First-principles data

Crystal & Case & Theory & Remark & Result \\
\hline
clean W(110) surface & H2O adsorbed on a full inhibitor layer of HCOOH (bound by HCOOH → CHO2* + ½ H2; 7.4 per nm²), 1.48 nm² cell & r2SCAN+rVV10 & - & closest approach of the molecule's H to any surface O atom 1.98 angstrom; q$_{Bader}$ of the adsorbed molecule -0.01 e \\
non-crystalline HfO$_2$ with 6.7 surface OH groups per square nanometer & reaction O-H* + Hf(NMe2)4 → O-Hf(NMe2)3* + HNMe2 (Hf(NMe2)4 = tetrakis(dimethylamido)hafnium) at a full inhibitor layer of hexanethiol (bound by HexSH + OH* → C6H13S* + H2O; 4.2 per nm²), less one molecule per cell,, 1.19 nm² cell & ωB97M-V//r2SCAN+rVV10 & not checked against measurements; one patch of a glass that a learned potential made; the top may be a constrained point on the way into the layer & apparent barrier (transition state vs. separated reactants) 0.62 eV; ΔE‡ shift of the TS level by the inhibitor (inhibited − uninhibited, best site on each) 2.75 eV \\